Computed values

Ti4Ge(PO4)6 [#146] was studied in r²SCAN+U, where its per-atom electron population of the occupied P(3p) states equals 1.0, its phosphorus 3p band centre (filled states only, valence band top at zero) equals -5.17 eV, its per-atom electron population of the occupied O(2p) states equals 5.0 and its oxygen 2p band centre (filled states only, valence band top at zero) equals -2.92 eV. Within r²SCAN+U+rVV10, C10H24CoN2O16S2 [#2] is found to have a per-atom electron population of the occupied N(2p) states of 3.3, a nitrogen 2p band centre (filled states only, valence band top at zero) of -6.22 eV, a per-atom electron population of the occupied H(1s) states of 0.4, a hydrogen 1s band centre (filled states only, valence band top at zero) of -6.97 eV, a per-atom electron population of the occupied Co(3d) states of 7.2 and a cobalt 3d band centre (filled states only, valence band top at zero) of -2.03 eV. TlAcTeO6 [#163] was studied in r2SCAN, where its per-atom electron population of the occupied O(2p) states equals 4.9 and its oxygen 2p band centre (filled states only, valence band top at zero) equals -2.00 eV. YRuSb2 [#129] was studied in r2SCAN, where its per-atom electron population of the occupied Y(4d) states equals 2.1, its E_F-referenced center of mass of the occupied Y 4d partial DOS equals -2.81 eV, its per-atom electron population of the occupied Ru(4d) states equals 7.6, its E_F-referenced center of mass of the occupied Ru 4d partial DOS equals -2.30 eV, its per-atom electron population of the occupied Sb(5s) states equals 1.6 and its E_F-referenced center of mass of the occupied Sb 5s partial DOS equals -9.73 eV. Within r2SCAN, Sc12Co6Ge [#204] is found to have a per-atom electron population of the occupied Sc(3d) states of 1.9, an E_F-referenced center of mass of the occupied Sc 3d partial DOS of -1.53 eV, a per-atom electron population of the occupied Co(3d) states of 8.0, an E_F-referenced center of mass of the occupied Co 3d partial DOS of -1.93 eV, a per-atom electron population of the occupied Ge(4s) states of 1.5 and an E_F-referenced center of mass of the occupied Ge 4s partial DOS of -8.57 eV. Within r2SCAN, EuBiO2F [#11] is found to have a per-atom electron population of the occupied Eu(5d) states of 0.8, an E_F-referenced center of mass of the occupied Eu 5d partial DOS of -5.65 eV, a per-atom electron population of the occupied Eu(4f) states of 6.6, an E_F-referenced center of mass of the occupied Eu 4f partial DOS of -0.55 eV, a per-atom electron population of the occupied Bi(6s) states of 1.7 and an E_F-referenced center of mass of the occupied Bi 6s partial DOS of -11.01 eV. Within r2SCAN, Mg2Ag2Zn [#12] is found to have a per-atom electron population of the occupied Ag(4d) states of 9.9, an E_F-referenced center of mass of the occupied Ag 4d partial DOS of -5.39 eV, a per-atom electron population of the occupied Zn(3d) states of 10 and an E_F-referenced center of mass of the occupied Zn 3d partial DOS of -7.69 eV. scheelite-type NaIO4 [#88] was studied in r2SCAN, where its per-atom electron population of the occupied I(5p) states equals 1.6, its iodine 5p band centre (filled states only, valence band top at zero) equals -4.83 eV, its per-atom electron population of the occupied O(2p) states equals 4.9 and its oxygen 2p band centre (filled states only, valence band top at zero) equals -1.68 eV. Within r2SCAN, LaRh3Sb [#63] is found to have a per-atom electron population of the occupied La(5d) states of 2.1, an E_F-referenced center of mass of the occupied La 5d partial DOS of -2.57 eV, a per-atom electron population of the occupied La(4f) states of 0.2, an E_F-referenced center of mass of the occupied La 4f partial DOS of -1.75 eV, a per-atom electron population of the occupied Rh(4d) states of 8.4 and an E_F-referenced center of mass of the occupied Rh 4d partial DOS of -2.47 eV. Within r2SCAN, Na2ZrGe2O7 [#2] is found to have a per-atom electron population of the occupied O(2p) states of 5.0 and an oxygen 2p band centre (filled states only, valence band top at zero) of -1.91 eV. Within r²SCAN+rVV10, RbGeTe3 [P-1] is found to have a per-atom electron population of the occupied Rb(4p) states of 6.0, a rubidium 4p band centre (filled states only, valence band top at zero) of -11.15 eV, a per-atom electron population of the occupied Ge(4s) states of 1.4, a germanium 4s band centre (filled states only, valence band top at zero) of -9.08 eV, a per-atom electron population of the occupied Ge(4p) states of 2.5 and a per-atom electron population of the occupied Te(5s) states of 1.8. Within r2SCAN, Ba4Ag5Au2 [#10] is found to have a per-atom electron population of the occupied Ba(5p) states of 6.0, an E_F-referenced center of mass of the occupied Ba 5p partial DOS of -14.23 eV, a per-atom electron population of the occupied Ag(4d) states of 9.9, an E_F-referenced center of mass of the occupied Ag 4d partial DOS of -4.87 eV, a per-atom electron population of the occupied Au(5d) states of 9.8 and an E_F-referenced center of mass of the occupied Au 5d partial DOS of -4.61 eV. Within r2SCAN, LaRh3Pd2 [#191] is found to have a per-atom electron population of the occupied Pd(4d) states of 9.2 and an E_F-referenced center of mass of the occupied Pd 4d partial DOS of -3.17 eV. Sr3LaPd4 [P4/mmm] was studied in r2SCAN, where its per-atom electron population of the occupied La(5d) states equals 2.2, its E_F-referenced center of mass of the occupied La 5d partial DOS equals -2.51 eV, its per-atom electron population of the occupied La(4f) states equals 0.2, its E_F-referenced center of mass of the occupied La 4f partial DOS equals -2.57 eV, its per-atom electron population of the occupied Pd(4d) states equals 9.6 and its E_F-referenced center of mass of the occupied Pd 4d partial DOS equals -2.72 eV. Ag6Al5 [#1] was studied in r2SCAN, where its per-atom electron population of the occupied Ag(4d) states equals 9.8, its E_F-referenced center of mass of the occupied Ag 4d partial DOS equals -5.77 eV, its per-atom electron population of the occupied Al(3p) states equals 2.5 and its E_F-referenced center of mass of the occupied Al 3p partial DOS equals -4.11 eV. C8H12Cl6N6O2Sn [#2] was studied in r²SCAN+rVV10, where its per-atom electron population of the occupied O(2p) states equals 4.7, its oxygen 2p band centre (filled states only, valence band top at zero) equals -3.04 eV, its per-atom electron population of the occupied N(2p) states equals 3.7, its nitrogen 2p band centre (filled states only, valence band top at zero) equals -5.87 eV, its per-atom electron population of the occupied H(1s) states equals 0.5 and its hydrogen 1s band centre (filled states only, valence band top at zero) equals -6.90 eV. Within r2SCAN, CaTa4Se8 [R-3m] is found to have a per-atom electron population of the occupied Ta(5d) states of 3.9, a per-atom electron population of the occupied Se(4p) states of 4.5 and an E_F-referenced center of mass of the occupied Se 4p partial DOS of -4.18 eV. Within r2SCAN, Y4Rh7As6 [#229] is found to have a per-atom electron population of the occupied As(4p) states of 3.5 and an E_F-referenced center of mass of the occupied As 4p partial DOS of -4.50 eV. UTiNb2O10 [Fddd] was studied in r2SCAN, where its per-atom electron population of the occupied U(6d) states equals 1.6, its uranium 6d band centre (filled states only, valence band top at zero) equals -3.07 eV, its per-atom electron population of the occupied U(5f) states equals 2.6, its uranium 5f band centre (filled states only, valence band top at zero) equals -1.71 eV, its per-atom electron population of the occupied Ti(3d) states equals 1.9 and its titanium 3d band centre (filled states only, valence band top at zero) equals -3.11 eV. Within r²SCAN+rVV10, YGaTe2 [R-3m] is found to have a per-atom electron population of the occupied Y(4d) states of 1.9, a per-atom electron population of the occupied Ga(4s) states of 1.9, an E_F-referenced center of mass of the occupied Ga 4s partial DOS of -4.92 eV, a per-atom electron population of the occupied Ga(4p) states of 1.2, a per-atom electron population of the occupied Te(5s) states of 1.7 and an E_F-referenced center of mass of the occupied Te 5s partial DOS of -11.96 eV. LaCoRuB2 [#119] was studied in r2SCAN, where its per-atom electron population of the occupied Ru(4d) states equals 7.2, its E_F-referenced center of mass of the occupied Ru 4d partial DOS equals -3.22 eV, its per-atom electron population of the occupied B(2p) states equals 2.4 and its E_F-referenced center of mass of the occupied B 2p partial DOS equals -3.21 eV. CuTe2Cl [#14] was studied in r²SCAN+rVV10, where its per-atom electron population of the occupied Cu(3d) states equals 9.8, its copper 3d band centre (filled states only, valence band top at zero) equals -1.54 eV, its per-atom electron population of the occupied Te(5s) states equals 1.9, its tellurium 5s band centre (filled states only, valence band top at zero) equals -11.44 eV, its per-atom electron population of the occupied Te(5p) states equals 4.0 and its tellurium 5p band centre (filled states only, valence band top at zero) equals -3.17 eV. Within r2SCAN, Rb2Mo(IO3)6 [#148] is found to have a per-atom electron population of the occupied Rb(4p) states of 6.0, a rubidium 4p band centre (filled states only, valence band top at zero) of -9.92 eV, a per-atom electron population of the occupied Mo(4d) states of 3.7, a molybdenum 4d band centre (filled states only, valence band top at zero) of -3.74 eV, a per-atom electron population of the occupied I(5p) states of 2.1 and an iodine 5p band centre (filled states only, valence band top at zero) of -6.67 eV. Within r2SCAN, BaYSn3 [#63] is found to have a per-atom electron population of the occupied Sn(5p) states of 3.1 and an E_F-referenced center of mass of the occupied Sn 5p partial DOS of -2.49 eV. Tl2SnClF5 [#107] was studied in r²SCAN+rVV10, where its per-atom electron population of the occupied Sn(5p) states equals 0.8, its tin 5p band centre (filled states only, valence band top at zero) equals -4.30 eV, its per-atom electron population of the occupied Cl(3p) states equals 5.3, its chlorine 3p band centre (filled states only, valence band top at zero) equals -1.44 eV, its per-atom electron population of the occupied F(2p) states equals 5.6 and its fluorine 2p band centre (filled states only, valence band top at zero) equals -2.90 eV. Within r2SCAN, MnCo5Zn2 [I4/mmm] is found to have a per-atom electron population of the occupied Mn(3d) states of 5.8, an E_F-referenced center of mass of the occupied Mn 3d partial DOS of -2.11 eV, a per-atom electron population of the occupied Co(3d) states of 7.9, an E_F-referenced center of mass of the occupied Co 3d partial DOS of -2.36 eV, a per-atom electron population of the occupied Zn(3d) states of 10 and an E_F-referenced center of mass of the occupied Zn 3d partial DOS of -7.27 eV. Ti6CoTe2 [#189] was studied in r2SCAN, where its per-atom electron population of the occupied Te(5p) states equals 4.3 and its E_F-referenced center of mass of the occupied Te 5p partial DOS equals -5.30 eV. Within r2SCAN, Ca2Pt4ZnAl3 [P-4m2] is found to have a per-atom electron population of the occupied Pt(5d) states of 9.2, an E_F-referenced center of mass of the occupied Pt 5d partial DOS of -3.87 eV, a per-atom electron population of the occupied Zn(3d) states of 10, an E_F-referenced center of mass of the occupied Zn 3d partial DOS of -7.48 eV, a per-atom electron population of the occupied Al(3p) states of 2.4 and an E_F-referenced center of mass of the occupied Al 3p partial DOS of -3.54 eV. CaNp(PO4)2 [#5] was studied in r²SCAN+U, where its per-atom electron population of the occupied Np(6d) states equals 1.3, its neptunium 6d band centre (filled states only, valence band top at zero) equals -4.36 eV, its per-atom electron population of the occupied Np(5f) states equals 3.6, its neptunium 5f band centre (filled states only, valence band top at zero) equals -0.82 eV, its per-atom electron population of the occupied P(3p) states equals 1.0 and its phosphorus 3p band centre (filled states only, valence band top at zero) equals -5.27 eV. Within r2SCAN, La3NiPd [#11] is found to have a per-atom electron population of the occupied Pd(4d) states of 9.2 and an E_F-referenced center of mass of the occupied Pd 4d partial DOS of -3.41 eV. TlSrSbI6 [P312] was studied in r²SCAN+rVV10, where its per-atom electron population of the occupied Tl(6s) states equals 2.0, its thallium 6s band centre (filled states only, valence band top at zero) equals -4.19 eV, its per-atom electron population of the occupied Tl(6p) states equals 1.0, its per-atom electron population of the occupied Sb(5s) states equals 2.0, its antimony 5s band centre (filled states only, valence band top at zero) equals -8.31 eV and its per-atom electron population of the occupied Sb(5p) states equals 2.4. Ca3GdTi4O12 [Pm] was studied in r²SCAN+U, where its per-atom electron population of the occupied Gd(5d) states equals 1.2, its E_F-referenced center of mass of the occupied Gd 5d partial DOS equals -6.00 eV, its per-atom electron population of the occupied Gd(4f) states equals 7.1, its E_F-referenced center of mass of the occupied Gd 4f partial DOS equals -5.64 eV, its per-atom electron population of the occupied Ti(3d) states equals 2.0 and its E_F-referenced center of mass of the occupied Ti 3d partial DOS equals -5.97 eV.